DFT results

At the r²SCAN+U level, rhombohedral silver nickel fluoride AgNiF3 (No. 167) shows an average electron effective mass of 0.47 m₀.